First-principles data

formula, symmetry, case, functional, remark, result
hafnium aluminum silicide Hf2AlSi2, Immm, "(100) facet, slab thickness = 7.7 Å", DFT (LDA), -, DOS near EF (about ±0.2 eV) 0.601 states/eV per atom
zirconium aluminum nitride Zr3AlN, -, "film, in (110) orientation,, thickness: approx. 10 Å", DFT (LDA), -, DOS near EF (about ±0.2 eV) 0.872 states/eV per atom
(10-10) intermetallic La3Pd2NiSn3 surface, P-62m, slab thickness = 13.1 Å, HSE12s, -, DOS near EF (about ±0.2 eV) 0.421 states/eV per atom
(100) intermetallic HfZrNb2Sn2 surface, I4mm, slab thickness = 6.0 Å, BLYP, -, DOS near EF (about ±0.2 eV) 1.300 states/eV per atom
niobium germanide Nb3Ge2, P4/mbm, "(100) facet, slab thickness = 6.8 Å", DFT (PBEsol), -, DOS near EF (about ±0.2 eV) 1.023 states/eV per atom
(110) intermetallic Hf3MoRu2 surface, P4/mmm, slab thickness = 11.4 Å, r2SCAN+SOC, -, DOS near EF (about ±0.2 eV) 0.904 states/eV per atom
(0001) intermetallic Ti2VMo2 surface, R-3m, slab thickness = 4.5 Å, GAM, -, DOS near EF (about ±0.2 eV) 1.133 states/eV per atom
(001) intermetallic BaPt4Al4 surface, I4/m, slab thickness = 9.2 Å, DFT (PBEsol), doubtful, DOS near EF (about ±0.2 eV) 0.508 states/eV per atom
barium palladium germanide BaPdGe3, I4mm, "(100) facet, slab thickness = 4.5 Å", r2SCAN+SOC, -, DOS near EF (about ±0.2 eV) 0.602 states/eV per atom
LaRhNiSi2, P4/nmm, "(100) surface, 6.1 Å film", WC, -, DOS near EF (about ±0.2 eV) 0.959 states/eV per atom
Pt5Al, Cmmm, -, DFT (LDA), -, DOS near EF (about ±0.2 eV) 0.800 states/eV per atom
Cu8Si, I4/mmm, "(100) surface, 3.8 Å film", DFT (PBEsol), -, DOS near EF (about ±0.2 eV) 0.420 states/eV per atom
(110) intermetallic Ti5NiGa4 surface, P4/mmm, slab thickness = 3.9 Å, DFT (r2SCAN), doubtful, DOS near EF (about ±0.2 eV) 0.501 states/eV per atom
CrSb3S8, R-3m, "sheet, 2 layers", MS0, -, DOS near EF (about ±0.2 eV) 0.262 states/eV per atom; spin polarization near EF -5.59 %; largest local magnetic moment (spin contribution) 2.606 Bohr magnetons
(001) MnP-type nickel monosilicide surface, -, slab thickness = 8.3 Å, DFT (r2SCAN), -, DOS near EF (about ±0.2 eV) 0.463 states/eV per atom
Y4CS3, I4/mmm, "(100) surface, 10.8 Å film", r2SCAN+D3(BJ), -, DOS near EF (about ±0.2 eV) 0.284 states/eV per atom